Simulation summary

| compound | symmetry | method | total magnetic moment per atom [μB per atom] |
|---|---|---|---|
| NaFeCr2O8 (sodium iron chromium oxide) | C2/m, no. 12 | r2SCAN+U | 0.0 |
| FeNbO2F4 | C2/c | r2SCAN+U+rVV10 | 0.0 |